We ran HSE06-D3(BJ) on r2SCAN+rVV10 geometries on antiparallel 2L SnS2 at the AbC AcB → AbC BaC sliding midpoint (4 GPa out-of-plane compression, bottom-to-top site notation, anions capitalized) (remark: not checked against measurements; sensitive to the layer spacing, which this method didn't relax) and found that its H − H(AbC AcB) is 61.16 meV per unit cell.

When an antiparallel bilayer of ZrSe2 midway between AbC AcB and AbC BaC stacking (under a vertical pressure of 4 GPa, sites lettered from the bottom, anions in capitals) is calculated with rev-vdW-DF2 (remark: not checked against measurements; sensitive to the choice of valence shells), the H − H(AbC AcB) is 36.73 meV per unit cell and the spacing of the atomic planes bounding the van der Waals gap is 2.785 Å.

When 2L PtS2 (antiparallel, AbC CbA) (1 GPa out-of-plane compression, bottom-to-top site notation, anions capitalized) is calculated with rev-vdW-DF2 (remark: not checked against measurements; sensitive to the choice of valence shells), the H − H(AbC AcB) is 164.40 meV per unit cell and the spacing of the atomic planes bounding the van der Waals gap is 3.487 Å.

We ran rev-vdW-DF2 on an antiparallel bilayer of SnSe2 midway between AbC AcB and AbC BaC stacking (under a vertical pressure of 8 GPa, sites lettered from the bottom, anions in capitals) (remark: not checked against measurements; sensitive to the choice of valence shells) and found that its H − H(AbC AcB) is 98.51 meV per unit cell and its spacing of the atomic planes bounding the van der Waals gap is 2.296 Å.